Simulation summary

compound	case	functional	result
Hacac adsorbed on Al/Cu-terminated η2-CuAl(001) (axes b < c < a)	Hacac: acetylacetone (enol)	rev-vdW-DF2	smallest bond length between O of the adsorbate and Al of the surface 1.83 Å; smallest bond length between C of the adsorbate and Al of the surface 2.10 Å; max. C-C bond length (adsorbate) 1.52 Å; maximum C–O bond distance in the adsorbate 1.52 Å
OH adsorbed on Al-terminated D023-ZrAl3(110)	-	rev-vdW-DF2	smallest bond length between O of the adsorbate and Al of the surface 1.92 Å; O–H bond distance in the adsorbate 0.98 Å
Al(C2H5)2(acac) adsorbed on Al/Cu-terminated θ-CuAl2(101)	acac: acetylacetonate	rev-vdW-DF2	smallest bond length between O of the adsorbate and Al of the surface 1.84 Å; smallest bond length between C of the adsorbate and Cu of the surface 2.07 Å; Al–C bond distance in the adsorbate 1.98 Å; max. C-C bond length (adsorbate) 1.54 Å; maximum Al–O bond distance in the adsorbate 1.93 Å; maximum C–O bond distance in the adsorbate 1.50 Å